Computed values

orthorhombic YSc4Mg2 (Cmmm) was studied in r2SCAN meta-GGA, where its avg. Bader charge (Y) equals 0.13 e and its avg. Bader charge (Sc) equals 0.38 e.

monoclinic Ba4AsI5 (C2/m) was studied in r2SCAN+rVV10, where its avg. Bader charge (Ba) equals 1.43 e, its avg. Bader charge (As) equals -1.89 e and its avg. Bader charge (I) equals -0.77 e.

Within r2SCAN meta-GGA, tetragonal Fe4Al3Ge (P4/mmm) is found to have an avg. Bader charge (Fe) of -1.12 e, an avg. Bader charge (Al) of 1.56 e and an avg. Bader charge (Ge) of -0.20 e.

Within r2SCAN meta-GGA, triclinic CaMoO3(SeO3) (P-1) is found to have an avg. Bader charge (Ca) of 1.67 e, an avg. Bader charge (Mo) of 2.83 e, an avg. Bader charge (Se) of 2.11 e and an avg. Bader charge (O) of -1.10 e.

monoclinic Sr3Ga2Ge4 (C2/m) was studied in r2SCAN meta-GGA, where its avg. Bader charge (Sr) equals 1.34 e, its avg. Bader charge (Ga) equals -0.38 e and its avg. Bader charge (Ge) equals -0.82 e.

monoclinic Ag2CuNiF6 (P2_1/c) was studied in r2SCAN+U, where its avg. Bader charge (Ag) equals 0.80 e, its avg. Bader charge (Cu) equals 1.44 e, its avg. Bader charge (Ni) equals 1.50 e and its avg. Bader charge (F) equals -0.76 e.

Sr10Si6F (I-42m) was studied in r2SCAN meta-GGA, where its avg. Bader charge (Sr) equals 1.30 e, its avg. Bader charge (Si) equals -2.02 e and its avg. Bader charge (F) equals -0.91 e.

Within r2SCAN+U+rVV10, Sn2VF8 (C2/m) is found to have an avg. Bader charge (Sn) of 1.68 e, an avg. Bader charge (V) of 2.44 e and an avg. Bader charge (F) of -0.73 e.

tetragonal Zr4IrSi (P4/mcc) was studied in r2SCAN meta-GGA, where its avg. Bader charge (Zr) equals 0.97 e, its avg. Bader charge (Ir) equals -2.15 e and its avg. Bader charge (Si) equals -1.75 e.

Na2NpTaN4 (P2/m) was studied in r2SCAN meta-GGA, where its avg. Bader charge (Na) equals 0.85 e, its avg. Bader charge (Np) equals 2.20 e, its avg. Bader charge (Ta) equals 2.56 e and its avg. Bader charge (N) equals -1.61 e.

Within r2SCAN meta-GGA, monoclinic Ba8PtAg2Au (P2/m) is found to have an avg. Bader charge (Ba) of 0.90 e, an avg. Bader charge (Pt) of -2.05 e, an avg. Bader charge (Ag) of -1.66 e and an avg. Bader charge (Au) of -1.83 e.

Within r2SCAN meta-GGA, tetragonal La5InGa2 (I4/mcm) is found to have an avg. Bader charge (La) of 1.04 e, an avg. Bader charge (In) of -2.00 e and an avg. Bader charge (Ga) of -1.59 e.

Within r2SCAN meta-GGA, orthorhombic CsAuF4 (Immm) is found to have an avg. Bader charge (Cs) of 0.95 e, an avg. Bader charge (Au) of 1.53 e and an avg. Bader charge (F) of -0.62 e.

Within r2SCAN meta-GGA, tetragonal Au9Zn4 (I4/m) is found to have an avg. Bader charge (Au) of -0.30 e and an avg. Bader charge (Zn) of 0.68 e.

Within r2SCAN meta-GGA, tetragonal YIr2Ga2 (P4/nmm) is found to have an avg. Bader charge (Y) of 1.87 e, an avg. Bader charge (Ir) of -1.38 e and an avg. Bader charge (Ga) of 0.45 e.

rhombohedral ordered AuSn0.5Ge0.5 (R-3m) was studied in r2SCAN meta-GGA, where its avg. Bader charge (Au) equals -0.64 e, its avg. Bader charge (Sn) equals 0.80 e and its avg. Bader charge (Ge) equals 0.48 e.

tetragonal YNi2Ga2 (P4/nmm) was studied in r2SCAN meta-GGA, where its avg. Bader charge (Y) equals 1.76 e, its avg. Bader charge (Ni) equals -0.70 e and its avg. Bader charge (Ga) equals -0.18 e.

Within r2SCAN meta-GGA, orthorhombic Ba3ReO5Cl2 (Cmcm) is found to have an avg. Bader charge (Ba) of 1.61 e, an avg. Bader charge (Re) of 2.70 e, an avg. Bader charge (O) of -1.18 e and an avg. Bader charge (Cl) of -0.83 e.

Within r2SCAN meta-GGA, hexagonal Ti4CuGaC2 (P-6m2) is found to have an avg. Bader charge (Ti) of 1.51 e, an avg. Bader charge (Cu) of -0.98 e, an avg. Bader charge (Ga) of -0.96 e and an avg. Bader charge (C) of -2.04 e.

Within r2SCAN meta-GGA, monoclinic Ca2ScIrO6 (C2/m) is found to have an avg. Bader charge (Ca) of 1.61 e, an avg. Bader charge (Sc) of 2.07 e, an avg. Bader charge (Ir) of 2.06 e and an avg. Bader charge (O) of -1.23 e.

Within r2SCAN meta-GGA, CaSnSiO5 (C2/c) is found to have an avg. Bader charge (Ca) of 1.65 e, an avg. Bader charge (Sn) of 2.65 e, an avg. Bader charge (Si) of 3.31 e and an avg. Bader charge (O) of -1.52 e.

NiRuSb4 (P2/m) was studied in r2SCAN meta-GGA, where its avg. Bader charge (Ni) equals -0.24 e, its avg. Bader charge (Ru) equals -0.42 e and its avg. Bader charge (Sb) equals 0.16 e.

Within r2SCAN+rVV10, triclinic C8H8N2O3 (P-1) is found to have an avg. Bader charge (C) of 0.47 e, an avg. Bader charge (H) of 0.34 e, an avg. Bader charge (O) of -1.26 e and an avg. Bader charge (N) of -1.37 e.

Within r2SCAN+rVV10, CaBi2O4 (C2/m) is found to have an avg. Bader charge (Ca) of 1.58 e, an avg. Bader charge (Bi) of 1.82 e and an avg. Bader charge (O) of -1.31 e.